DFT results

Q: What does DFT (r2SCAN) give for Mn₃AlSi₂ in P4mm, tetragonal (remark: the magnetic order is undecided)?
A: The total magnetic moment per atom is 0.0 Bohr magnetons per atom.

Q: What does r2SCAN+rVV10 give for Al₂HfSe₅ in P3m1, trigonal?
A: The total magnetic moment per atom is 0.0 Bohr magnetons per atom.

Task: estimate the vdW-DF-cx result for CuNbO₃ in C2/m, monoclinic.
Answer: total magnetic moment per atom 0.0 Bohr magnetons per atom

Q: What does r2SCAN+rVV10 give for Mn₂Rh₂S₅ in R3m, rhombohedral?
A: The total magnetic moment per atom is 0.0 Bohr magnetons per atom.